{"compound": "otherwise H-covered Si(110)", "system": "reaction Ge2H6(g) → GeH3* + GeH3* (dissociative adsorption) at two top atoms that face each other across a trough (bare Si and bare Si), 1.25 nm² cell", "method": "HSE06-D3(BJ)//r²SCAN+rVV10", "remark": "not checked against measurements", "E_ads of the unreacted molecule (negative = bound) [eV]": -0.53, "reaction energy relative to the separated reactants [eV]": -2.61}
{"compound": "adsorbate-free GaAs(001)-β2(2×4)", "system": "reaction Zn(C2H5)2(g) → ZnC2H5* + C2H5* (dissociative adsorption; ZnC2H5 goes to the As atom and C2H5 to the Ga atom) at a threefold atom at the trench's edge and the dimer atom that it bears (bare Ga and bare As), A = 2.55 nm² per surface cell", "method": "rev-vdW-DF2//r²SCAN+rVV10", "remark": "not checked against measurements", "E_ads of the unreacted molecule (negative = bound) [eV]": -0.78, "reaction energy relative to the separated reactants [eV]": -1.31}
{"compound": "hydroxylated α-Al₂O₃(0001) slab carrying 15.3 bridging OH groups per square nanometre", "system": "reaction O-H* + AlMe2Cl → O-AlMe2* + HCl (first ligand exchange), in-plane supercell area of 1.37 nm²", "method": "HSE06-D3(BJ)//r²SCAN+rVV10", "remark": "not checked against measurements", "binding energy of the reactant to the surface (negative if bound) [eV]": -2.11, "final-state energy with the by-product desorbed, referenced to the isolated reactants [eV]": -0.45, "reaction energy at the best site found, after byproduct desorption and relative to the separated reactants [eV]": -0.75, "energy of the adsorbed products relative to the separated reactants, prior to desorption [eV]": -1.04, "energy change on desorption of the product molecule (adsorbed → gas) [eV]": 0.59}
{"compound": "low-cristobalite SiO₂(101) carrying 4.9 single (Q³) SiOH groups per 100 Å²", "system": "reaction O-H* + SiMe2(OMe)2 → O-SiMe2(OMe)* + MeOH (first ligand exchange), in-plane supercell area of 1.63 nm²", "method": "r²SCAN+rVV10", "remark": "not checked against measurements", "binding energy of the reactant to the surface (negative if bound) [eV]": -0.97, "final-state energy with the by-product desorbed, referenced to the isolated reactants [eV]": -0.50, "reaction energy at the best site found, after byproduct desorption and relative to the separated reactants [eV]": -0.65, "energy of the adsorbed products relative to the separated reactants, prior to desorption [eV]": -1.16, "energy change on desorption of the product molecule (adsorbed → gas) [eV]": 0.66}